{"formula": "NbP", "sg": "#194", "xc": "DFT-PBE", "polycrystalline shear wave velocity [km s⁻¹]": 4.109, "Debye temperature from elastic wave velocities [K]": 539.8}
{"formula": "wurtzite Si0.5Ge0.5", "sg": "#186", "xc": "DFT (LDA)", "polycrystalline shear wave velocity [km s⁻¹]": 3.910, "Debye temperature from elastic wave velocities [K]": 469.5}